Simulation summary

crystal, space group, method, result
K₂BeF₄, Pnma, r²SCAN+SOC, magnitude of the valence-band spin splitting 0.00 meV; k-linear spin-splitting coefficient of the valence band 0.00 eV Å; CB spin splitting 0.00 meV; CB spin-splitting coefficient α 0.00 eV Å
BaP2O6, P21/c, r²SCAN+SOC, magnitude of the valence-band spin splitting 0.00 meV; k-linear spin-splitting coefficient of the valence band 0.00 eV Å; CB spin splitting 0.00 meV; CB spin-splitting coefficient α 0.00 eV Å
C3H4N6O, P21/c, r²SCAN+SOC, magnitude of the valence-band spin splitting 0.00 meV; k-linear spin-splitting coefficient of the valence band 0.00 eV Å; CB spin splitting 0.00 meV; CB spin-splitting coefficient α 0.00 eV Å
NaAlAs2O7, P21/c, r²SCAN+SOC, magnitude of the valence-band spin splitting 0.00 meV; k-linear spin-splitting coefficient of the valence band 0.00 eV Å; CB spin splitting 0.00 meV; CB spin-splitting coefficient α 0.00 eV Å
Tl₂MgGeSe₄, I-42m, r²SCAN+SOC, magnitude of the valence-band spin splitting 0.00 meV; CB spin splitting 0.00 meV; CB spin-splitting coefficient α 0.06 eV Å
C21H16OS, P-1, r²SCAN+SOC, magnitude of the valence-band spin splitting 0.00 meV; k-linear spin-splitting coefficient of the valence band 0.00 eV Å; CB spin splitting 0.00 meV; CB spin-splitting coefficient α 0.00 eV Å
Cu₂HgSiTe₃S, Cm, r²SCAN+SOC, magnitude of the valence-band spin splitting 16 meV; k-linear spin-splitting coefficient of the valence band 0.67 eV Å; CB spin splitting 16 meV; CB spin-splitting coefficient α 0.87 eV Å
perovskite NaSbO₃, -, r²SCAN+SOC, magnitude of the valence-band spin splitting 0.00 meV; k-linear spin-splitting coefficient of the valence band 0.00 eV Å; CB spin splitting 0.00 meV; CB spin-splitting coefficient α 0.00 eV Å